compound	case	method	remark	integrated IR absorption intensity per cell, polarised along the surface normal [km/mol]
α-cristobalite SiO2(101) with 4.9 single silanols per nm²	band of the O-H stretch of weakly hydrogen-bonded OH bonded to Si (one mode per cell) at the reacting site after the step O-SiMe3* + AlMe2(OiPr) → O-AlMe(OiPr)* + SiMe4 (earlier: SiMe3(NMe2) binds at O-H and loses NMe2 as HNMe2), 1.6 nm² cell	r²SCAN+rVV10	not checked against measurements; the product may have lower forms	18